## OH-terminated α-cristobalite SiO2(101) bearing 4.9 single Si–OH groups per square nanometer, surface O atom (bonded to Si, and to Ta of the adsorbate; 0.3 Å below the adsorbate-free surface's top heavy atom) beside the adsorbed product of the step Ta-O-H* + Hf(NMe2)4 → Ta-O-Hf(NMe2)3* + HNMe2 (earlier: TaCl5 binds at O-H and loses Cl as HCl, then H2O replaces the grafted group's Cl with OH, releasing HCl (four times)), at a coverage of 0.61/nm²
r2SCAN+rVV10 results
remark: the product may have lower forms
bond distance R(O–Si): 1.60 Å
length of the O-Ta bond to the adsorbed species: 1.95 Å